Calculated properties

| Formula | Space group | Method | Average volume per atom [Å³/atom] |
|---|---|---|---|
| Cu2FeAlO4 | P-3m1, No. 164 | CHGNet 0.3.0 (machine-learned potential) | 11 |
| Cu7Pb | I4/mmm | MACE-MPA-0 (machine-learned potential) | 14 |